DFT (LDA) gives Ge4 S1 Se1 Sn4 Te6 in Pm, #6 a volume of 26.6 Å³ per atom.